First-principles data

Calculations on FeSnN2 in Pna2_1, No. 33 with r2SCAN yield a magnetic moment per atom of 0.0 μ_B/atom.

Calculations on YMg3N3 in R3m, No. 160 with r2SCAN yield a formation energy per atom of -1.1 eV atom⁻¹.

Calculations on RbNdTa2O6 in P4mm, No. 99 with r2SCAN yield a theoretical density of 6.82 g cm⁻³, an energy above the lowest-energy combination of other phases of 95 meV per atom and a total DOS at the Fermi energy of 0.14 per eV per atom.

Calculations on CuInSnGeAs4 in Pc, No. 7 with HSE06 with spin-orbit coupling yield a minimum direct gap minus fundamental gap from HSE06 with spin-orbit coupling of 0.00 eV and a HSE06 band gap reduction due to spin-orbit coupling of 0.08 eV.

With r2SCAN+rVV10, we obtain for Rh2Al2Bi in C2/m a formation energy per atom of -0.9 eV atom⁻¹.

With r2SCAN, we obtain for defect chalcopyrite ZnAl2Se4 an ion-clamped dielectric constant (r²SCAN) of 5.64.

With PBEsol, we obtain for Zr4TaWTc4C5 in Pma2 a bulk modulus B_0 of 270 GPa.

With r2SCAN, we obtain for TaNiB in Pmmn, No. 59 a theoretical density of 12.75 g cm⁻³, an energy above the lowest-energy combination of other phases of 46 meV per atom, an energy of cohesion of 6.89 eV atom⁻¹ and a total DOS at the Fermi energy of 0.35 per eV per atom.

Calculations on LiFeRh4Al6 in P-3m1 (double counting: fixed, bands: pbesol, kelvin: 600) with PBEsol+DMFT at 600 K with a fixed double counting, paramagnetic yield an E_g (DMFT, paramagnetic) of 0.0 eV, a DMFT mass renormalization of 1.42, a Sommerfeld constant per formula unit calculated within DMFT of 17.8 mJ/(mol K²), a max. long-lived local moment m_z (DMFT, PM phase) of 0.58 μB and a largest instantaneous local magnetic moment along one axis from DMFT of 1.74 μB.

Calculations on CoAl3 in C2/m, No. 12 (NM calculation) with r2SCAN yield a computed electronic band gap of 0.0 eV.

Calculations on Rh2GeS5 in P-1 with r2SCAN+rVV10 yield a formation energy per atom of -0.5 eV atom⁻¹.

With r2SCAN+U+rVV10, we obtain for Mn2NCl in Pna2_1, No. 33 an atomic volume of 18 A^3/atom.

Calculations on Li6Sb2O7 in P1, No. 1 with r2SCAN yield a magnetic moment per atom of 0.0 μ_B/atom.

Calculations on La3YO6 in C2/m, No. 12 with r2SCAN yield an atomic volume of 16 A^3/atom.

With r2SCAN, we obtain for In2Ge3N4 in P2_1/m, No. 11 a formation energy per atom of -0.1 eV atom⁻¹.

With r2SCAN, we obtain for Ba6Ni2O9 in Pmmm, No. 47 an atomic volume of 17 A^3/atom.

Calculations on LuCoO3 in P6_3cm, No. 185 with r2SCAN+U (remark: the magnetic order is undecided) yield a magnetic moment per atom of 0.0 μ_B/atom.

Calculations on the ScW2Re2C4(0001) surface in P-3m1, No. 164 with r2SCAN yield a work function of 3.2 eV.

With r2SCAN, we obtain for the NiPd2Ag(100) surface in P4/mmm, No. 123 a surface formation energy of 1.6 J/m^2.

With r2SCAN, we obtain for YMo5 in P6/mmm an atomic volume of 19 A^3/atom.

With PBEsol, we obtain for the SrFeAlTiN2(101) surface in P2_1/m, No. 11 a surface formation energy of 1.1 J/m^2.

Calculations on V2MoIn in Fm-3m, No. 225 with r2SCAN yield a bulk modulus B_0 of 151 GPa.

Calculations on CrNiC in R-3m, No. 166 with r2SCAN yield a computed electronic band gap of 0.0 eV.

With r2SCAN, we obtain for InTiN2 in P4/nmm a formation energy per atom of -0.9 eV atom⁻¹.

With r2SCAN+rVV10, we obtain for Ba2NiAlN3 in P21/c an atomic volume of 18 A^3/atom.

Calculations on BaCdSe2 in Pnma, No. 62 with r2SCAN+rVV10 yield a computed electronic band gap of 1.6 eV.

Calculations on hexagonal antiperovskite Ba3BiN with r2SCAN+rVV10 yield a computed electronic band gap of 1.1 eV.

With r2SCAN, we obtain for the Fe2ZnGa(111) surface in P4/mmm, No. 123 a work function of 4.8 eV.

With r2SCAN+rVV10, we obtain for the NaOH·H2O(021) surface in C2/m, No. 12 a surface formation energy of 0.2 J/m^2.

In experiments on SrY2O4 (Pnma), the density is 5.28 g/cm³ (ceramic, 298 K, bulk density of sintered sample, 98.8% dense). Calculations on SrY2O4 in Cmcm (no spin) with r2SCAN yield a theoretical density of 5.26 g cm⁻³ and an energy of cohesion of 6.65 eV atom⁻¹.

With r2SCAN, we obtain for the (0001) surface of Mn3Ir4Ga in P-6m2 a surface formation energy of 1.9 J/m^2.

With r2SCAN+rVV10, we obtain for MoGe2P6 in P-1, No. 2 an atomic volume of 17 A^3/atom.